DFT results

At the a collision-limit estimate on ωB97M-V//PBE0-D3(BJ) level, the gas-phase reaction CuCp(py) → CuCp + pyridine (py: pyridine) (remark: not checked against measurements; unsure, as CCSD(T) disagrees) shows a log10 of an upper bound on the high-pressure rate constant in s⁻¹ at 200 °C of 0.4, a log10 of an upper bound on the high-pressure rate constant in s⁻¹ at 300 °C of 3.3 and a log10 of an upper bound on the high-pressure rate constant in s⁻¹ at 400 °C of 5.3.
At the HSE06 level, O-site N in amorphous Ga-Zn mixed oxide ([Ga]:[Zn] = 1:5) (O site, original bond lengths 1.81 Å (Ga), 1.86 Å (Zn), 1.92 Å (Zn)) (remark: a learned potential made the glass; not checked against measurements, and a related check on crystals missed; the RPA puts such levels lower in energy; one site in one model; includes a lasting rearrangement of the glass) shows a (+1/-1) CTL below the CBM of 0.50 eV.
According to HSE06 on r2SCAN+rVV10 geometries, zinc-blende-type AlN alloyed with Sc at a cation fraction of 50% (0 GPa, Al24Sc24N48 quasirandom supercell, single configuration) (remark: not checked against measurements) has a total energy relative to the wurtzite structure of 152.8 meV per formula unit.
According to HSE06, polar orthorhombic (Pca21) Hf0.5Zr0.5O2 with La on 3.12% of the cation sites, Sc on 3.12% of the cation sites and compensating vacancies on 1.56% of the O sites (stress-free, one quasi-random Hf15Zr15LaScO63 cell, single domain, axis 1 the long one and 3 along the polarization as counted from fluorite) (remark: not checked against measurements) has an elastic constant C11 of 350 GPa, an elastic constant C22 of 387 GPa, an elastic constant C33 of 388 GPa, an elastic constant C23 of 124 GPa, an elastic constant C13 of 102 GPa and an elastic constant C12 of 133 GPa.
At the PBEsol level, the Ru_3 cluster on H-terminated 4H-SiC(0001) (one H per top-layer Si atom) (energetically lowest form found, including reactive binding to the surface) (remark: the same calculation in r2SCAN+rVV10 missed its lab check; it reacts with the surface, and a lower structure may well be missing) shows a cluster binding energy per atom vs. separated adatoms on the surface (positive = bound) of 1.37 eV, an excess energy per atom relative to the bulk metal of 2.21 eV and a binding energy per atom relative to free atoms (positive = bound) of 5.56 eV.
According to transition-state theory on ωB97M-V//r2SCAN+rVV10, the reaction C4H9S* + H2 → BuSH + H* at a full inhibitor layer of butanethiol (bound by BuSH + OH* → C4H9S* + H2O; 3.3 per nm²) on amorphous HfO2 with 6.7 OH per nm² (1.19 nm² cell, gas at 10 Pa) (remark: r2SCAN+rVV10 missed its lab check on layers' densities and losses; one patch of a glass that a learned potential made) has an activation energy of the reaction from the adsorbed state, from the local Arrhenius slope at 250 °C of 1.87 eV, a log k (base 10, k in s⁻¹) for the surface reaction from the adsorbed state at 250 °C of -7.5, a log10 of the backward rate constant (s⁻¹) at 250 °C of 11.7 and a log10 of the reaction probability at 250 °C of -20.6.
According to PBE0-D3(BJ) on r2SCAN+rVV10 geometries, one H2 molecule in non-crystalline Ga2O3 (diffusion bottleneck of a single cell, in an Ga4O4 ring, centered 1.56 Å from the closest atom of the guest-free glass, closest contact d(H–O) = 1.94 Å) (remark: not checked against measurements; a learned potential made the glass; for the intact gas, which may also react with the glass) has a permeation barrier (highest point on the lowest-barrier path through the glass, relative to the free gas) of 1.87 eV and a diffusion barrier (highest point on the lowest-barrier path through the glass, relative to the lowest-energy site) of 1.86 eV.
At the PW6B95-D3(BJ)//ωB97X-D3(BJ) level, the gas-phase abstraction Ir(acac)(cod) + OH → Ir(CH3C(O)CHC(CH2)O)(cod) + H2O (acac: acetylacetonate, cod: 1,5-cyclooctadiene) (remark: the same calculation in ωB97M-V missed its lab check on transition metals' reaction enthalpies) shows a ΔH_rxn at 298 K of -100.5 kJ/mol.
According to transition-state theory on ωB97M-V//PBE0-D3(BJ), the gas-phase reaction Sc(OEt)3 + NH3 → Sc(NH2)(OEt)2 + EtOH (remark: not checked against measurements; the saddle lies below the separated products; the reactants first form a complex; the barrier from the reactants' complex may be much higher) has a decadic logarithm of the rate per molecule (s⁻¹) at T = 200 °C with 100 Pa of the co-reactant of -1.1, a decadic logarithm of the rate per molecule (s⁻¹) at T = 300 °C with 100 Pa of the co-reactant of 0.4 and a decadic logarithm of the rate per molecule (s⁻¹) at T = 400 °C with 100 Pa of the co-reactant of 1.4.
According to r2SCAN-D4//ωB97X-D3(BJ), the gas-phase ion-pair dissociation e⁻ + C2H5 → CH3CH⁺ (rearranged) + H⁻ + e⁻ (parent molecule: ethyl radical) (remark: not checked against measurements) has a thermodynamic energy threshold E_thr at 0 K of 11.25 eV.
At the PBEsol level, Cl interstitial migration in cubic diamond (C) (path: the lowest for long-range travel, charge -1) (remark: a change of spin could lower the barrier; the same calculation in r2SCAN missed its lab check) shows a ΔVm (> 0 if the migration barrier rises under compression) of 1.2 Å^3, a dE_m/dε for in-plane biaxial strain, (001) plane (ε > 0 in tension, min. over orientations) of -237 meV/%, a strain derivative of the migration barrier for biaxial strain in the (001) plane (tensile positive), maximum over orientations of 32 meV/%, a lower limit over orientations of the slope of hopping barrier versus tensile strain, uniaxial loading along [110] of -156 meV/% and a maximum strain derivative of the migration barrier over orientations, uniaxial stress along [110] (tensile strain positive) of 123 meV/%.
At the rev-vdW-DF2 level, BOC(CH3)(CHC(CH3)(O)) on Ni(111) (remark: some starts fell apart, so it may be short-lived) shows a smallest bond length between B of the adsorbate and Ni of the surface of 1.93 angstrom, a smallest bond length between C of the adsorbate and Ni of the surface of 2.00 angstrom, a smallest bond length between O of the adsorbate and Ni of the surface of 1.97 angstrom, a B–O bond length in the adsorbate of 1.36 angstrom, a longest O-C bond length in the adsorbate of 1.44 angstrom and a longest C-C bond length in the adsorbate of 1.51 angstrom.
According to scalar-relativistic r2SCAN, the Ru + Bi system (two neutral atoms in free space) (most stable electronic state found) has a ΔE from the lowest to the next-lowest electronic configuration found at R = 0.45 Å of 0.10 eV, a ΔE from the lowest to the next-lowest electronic configuration found at R = 0.7 Å of 0.62 eV, a ΔE from the lowest to the next-lowest electronic configuration found at R = 0.9 Å of 0.10 eV, a ΔE from the lowest to the next-lowest electronic configuration found at R = 1.2 Å of 0.91 eV, a ΔE from the lowest to the next-lowest electronic configuration found at R = 1.3 Å of 0.06 eV and a ΔE from the lowest to the next-lowest electronic configuration found at R = 1.4 Å of 0.18 eV.
At the PBEsol level, TaZn2 (space group P63/mmc) (r2SCAN structure) shows a ρ₀λ product along a (constant mean free path approximation) of 34.1 ×10⁻¹⁶ Ω m², a ρ₀λ product along c (constant mean free path approximation) of 21.7 ×10⁻¹⁶ Ω m² and a ρ·λ (constant-MFP model, with ρ taken as 3/Tr σ) of 28.7 ×10⁻¹⁶ Ω m².
At the PBEsol ΔSCF on r2SCAN+rVV10 geometries level, a Si atom (in H4Si2; bonded to 2 H and Si, and to 3 Co of the surface; one of 2 alike) of reacted Si2H6 (split into H4Si2 (on Co) and 2 × H (on Co)) on clean Co(0001) (coverage 1.19 × 10¹⁴ cm⁻²) (remark: its lab check passed, but had no case like this; other products may be lower) shows a Si 2p3/2 BE (vs. EF, one-point calibration to experiment) of 99.50 eV.
According to TASK on r2SCAN geometries, the I1 stacking fault on (0001) in GaN (space group P63mc) (3% out-of-plane tensile strain, with work against the resulting constant stress counted in the energy, periodic array with 51 Å spacing) (remark: not checked against measurements) has a calculated band-gap shrinkage of 0.022 eV, a VBM shift relative to the perfect crystal of 0.010 eV and a conduction-band-edge shift with respect to the defect-free crystal, ΔE_CBM of -0.012 eV.
At the r2SCAN level, Ti-alloyed polar Pca2₁ Hf0.5Zr0.5O2 with Ti on 12.5% of cation sites ((001) film, 0% biaxial strain, Hf14Zr14Ti4O64 SQS cell, single domain, axis 1 = long axis, axis 3 ∥ P (fluorite reference)) (remark: not checked against measurements) shows a piezoelectric coefficient e33 of -2.18 C/m², a piezoelectric coefficient e31 of -3.97 C/m², a piezoelectric coefficient e32 of -2.62 C/m², a piezoelectric coefficient e15 of -0.58 C/m² and a piezoelectric coefficient e24 of 0.62 C/m².
According to optB88-vdW//PBE0-D3(BJ), the gas-phase reaction MoO2Cl2 → MoO2Cl + Cl has an enthalpy of reaction at 298 K of 426.1 kJ/mol.
At the HSE06-D3(BJ)//r2SCAN+rVV10 level, the reaction Cl* + AsH3 → AsH2* + HCl on Cl-terminated Si(100)-(2×1), one Cl per surface dimer atom (A = 1.18 nm² per cell) (remark: not checked against measurements) shows a reaction energy between isolated reactants and isolated products of 0.17 eV.
According to RPBE on r2SCAN+rVV10 geometries, isolated Sb atom on a suspended pristine 1T-SnS2 monolayer (remark: not checked against measurements) has a through-sheet diffusion barrier from where the atom lands of 2.45 eV and an Eb for penetration through the sheet, from the most stable site of 2.50 eV.
According to r2SCAN, the bcc Mo Σ25(534)[11-2] symmetrical tilt grain boundary (remark: not checked against measurements) has an ideal work of separation of 4.58 J/m^2.
At the r2SCAN + SOC + Boltzmann transport with a constant mean free path level, ZrRhP (space group Pnma) (r2SCAN-optimized geometry with lattice parameters b < a < c) (remark: the same calculation in r2SCAN missed its lab check; its Fermi surface is small, so slight doping could change this greatly; the mean Hall coefficient's sign depends on the scattering that is assumed) shows a low-field Hall coefficient R0 for H ∥ a at T = 295 K of 16.1 ×10⁻¹⁰ m³/C, an ordinary low-field Hall coefficient RH for B ∥ b at 295 K (negative for electrons) of 14.8 ×10⁻¹⁰ m³/C, an ordinary Hall resistivity per unit field ρH/B at 295 K for weak B along c (negative for electron-like conduction) of 110 ×10⁻¹⁰ m³/C and an ordinary ⟨RH⟩ (295 K, B → 0, orientation average) of 47.0 ×10⁻¹⁰ m³/C.
At the transition-state theory on rev-vdW-DF2//r2SCAN+rVV10 level, tetrakis(dimethylamido)titanium adsorbed on a full inhibitor layer of bis(dimethylamino)dimethylsilane (bound by SiMe2(NMe2)2 + H* → SiC4H12N* + C2H7N; 2.1 per nm²), less one molecule per cell, on amorphous SiO2 with 4.1 OH per nm² (1.45 nm² cell) (remark: not checked against measurements; one patch of a glass that a learned potential made; the reference layer relaxed to a lower form; the slab has a lower form; with estimated vibrations) shows a log10 of the molecular desorption rate constant in s⁻¹ at 150 °C of 12.4.
According to HISS + one-dimensional multiphonon theory with HSE06 coupling, a C dopant on a Si site adjacent to an interstitial H atom in β-Si3N4 (N↑ − N↓ equivalent to 1 μB at q = -2 and 0 μB at q = -3, higher-lying local minimum at q = -2) (remark: one charge is never the lowest (negative U); the carrier changes its orbital on the way; the repulsion is overstated; depends on where the coupling is taken; such values missed their lab check badly, and real capture can be far faster) has an electron-capture cross section of the -2 charge state at 300 K, direct multiphonon process of 1.3e-21 cm².
At the detailed balance with unit sticking on r2SCAN+rVV10//rev-vdW-DF2 level, AlH(N(CH3)2)2 adsorbed on Al-terminated Al3Ta(110) (remark: the same calculation in rev-vdW-DF2 missed its lab check on binding energies) shows a log₁₀ of the desorption rate coefficient in s⁻¹ at 200 °C of -14.6, a log₁₀ of the desorption rate coefficient in s⁻¹ at 300 °C of -8.7 and a log₁₀ of the desorption rate coefficient in s⁻¹ at 400 °C of -4.5.
At the r2SCAN level, an O atom (bonded to 1 In, 2 Ga and 1 Zn; 3.67 Å from the defect) at an O vacancy (charge +2; the missing O was bonded to 1 Ga and 3 Zn; nearest metals Ga at 2.3 Å, Zn at 2.6 Å, Zn at 3.1 Å, Zn at 3.5 Å and Ga at 3.6 Å) in amorphous InGaZnO4 of low density (5.53 g/cm³) (remark: such values missed their lab check; a learned potential made the glass) shows a C_Q (e²qQ/h) of ¹⁷O of -3.02 MHz and an electric-field-gradient (EFG) asymmetry η of 0.58.
At the ωB97M-V//ωB97X-D3(BJ) level, the gas-phase dissociation InH2(NHMe)⁺ → InH(NHMe)⁺ + H (remark: not checked against measurements) shows a ΔE_diss(0 K) of 1.78 eV.
At the r2SCAN level, Mn at the Σ19 (331)[1-10] symmetric tilt grain boundary in fcc Cu (one solute atom per 1.11 nm²) (remark: not checked against measurements) shows a surface segregation energy from a substitutional site in bulk Cu, solute at its most stable site on either fracture surface (negative if bound) of -0.17 eV.
At the r2SCAN level, Ga on In's site next to interstitial H in bixbyite In2O3 (space group Ia-3) (charge +1, C1 symmetry, atom: the defect's H, with 1 O as neighbours) shows a largest eigenvalue of the on-site force-constant matrix (all other atoms held fixed) of 39.8 eV/Å², a second-largest eigenvalue of the single-atom Hessian (all other atoms frozen) of 3.72 eV/Å², a self-force constant along the softest principal axis with the rest of the lattice frozen of 2.91 eV/Å² and a harmonic zero-point energy difference (H minus D) of 91 meV.
According to r2SCAN, S trapped at a vacancy of Ni in NiSi (space group Pnma) (S next to 4 Si and 1 Ni) has a Bader charge on S of -1.40 e and a V_Bader(S) of 17.6 Å^3.
According to RPBE//rev-vdW-DF2, Rh(CH2CHCH2)* → Rh* + CH2CHCH2* on the Rh(111) surface (remark: this method puts whole depositions too far uphill) has a reaction energy relative to isolated adsorbed species, without coadsorbate interactions of 0.56 eV.
At the r2SCAN+rVV10 level, wurtzite AlN with La on 16.7% of the cation sites ((0001) film at +1% biaxial strain, one quasi-random Al40La8N48 cell, uniform polarization reversal through the layered hexagonal structure) (remark: not checked against measurements) shows a polarisation switching barrier of 403.5 meV per formula unit, a ΔE between final and initial polarization states, E_final − E_initial, with dopants kept on their original sites of 10.8 meV per formula unit and a half the switched polarization along c of 118.1 μC cm⁻².